Calculations on AlNbO4 (F-43m, No. 216) (at p = 2 GPa) with HSE06+BSE (remark: doubtful: the reference from which the result counts may be unsound) yield an E_b (lowest direct exciton) of 2.875 eV.

With HSE06+BSE, we obtain for BaCa2SrTaNbO9 (P3m1, No. 156) an E_b (lowest direct exciton) of 0.795 eV and a refractive index at 589 nm including excitonic effects of 2.060.

With HSE06+BSE, we obtain for BaZrAsPO8 (Cm, No. 8) (-2.4% biaxial strain parallel to (001), zero out-of-plane strain) an E_b (lowest direct exciton) of 1.193 eV, an optical gap (lowest bright exciton) of 4.902 eV and a refractive index at 589 nm including excitonic effects of 1.854.

Calculations on SiO2 (R32, No. 155) (at p = 20 GPa) with HSE06+BSE yield an E_b (lowest direct exciton) of 1.035 eV and a refractive index at 589 nm including excitonic effects of 1.602. Measurements on SiO2 (quartz, P3121) at ambient pressure find a refractive index of 1.55 (average index). Measurements on SiO2 (α-quartz, P3121) at ambient pressure find an exciton binding energy of 0.6 eV (single crystal, approximate, absorption edge minus first exciton peak).

Calculations on BaZrF6 (Cmme) (+1.5% biaxial strain in the (001) plane) with G0W0+BSE yield an E_b (lowest direct exciton) of 2.420 eV, an optical gap (lowest bright exciton) of 9.092 eV and a refractive index at 589 nm including excitonic effects of 1.542.

Calculations on ZrHf2O6 (Cm, No. 8) with HSE06+BSE yield an E_b (lowest direct exciton) of 0.863 eV, an optical gap (lowest bright exciton) of 5.017 eV and a refractive index at 589 nm including excitonic effects of 2.171.

Calculations on TeO2 (Fdd2, No. 43) with HSE06+BSE yield an E_b (lowest direct exciton) of 0.572 eV, an optical gap (lowest bright exciton) of 4.567 eV and a refractive index at 589 nm including excitonic effects of 2.335. Measurements on TeO2 (paratellurite, P41212) find a refractive index of 2.41 (single crystal).

Calculations on HfZrO4 (I-4m2) (at 7.5 GPa) with HSE06+BSE yield an E_b (lowest direct exciton) of 0.574 eV, an optical gap (lowest bright exciton) of 5.195 eV and a refractive index at 589 nm including excitonic effects of 2.140.

With HSE06+BSE, we obtain for LiO2Cl (C2/c) an E_b (lowest direct exciton) of 2.242 eV.

With HSE06+BSE, we obtain for LiSnF3 (R3m, No. 160) an E_b (lowest direct exciton) of 0.631 eV, an optical gap (lowest bright exciton) of 4.436 eV and a refractive index at 589 nm including excitonic effects of 1.992.

With G0W0+BSE, we obtain for TlInSeCl6 (I-4) (on the lattice of TlInSeBr6) an E_b (lowest direct exciton) of 1.039 eV, an optical gap (lowest bright exciton) of 4.043 eV and a refractive index at 589 nm including excitonic effects of 2.071.

Calculations on double perovskite Ba2ScNbO6 (at p = 8 GPa) with HSE06+BSE yield an E_b (lowest direct exciton) of 0.498 eV and a refractive index at 589 nm including excitonic effects of 2.330.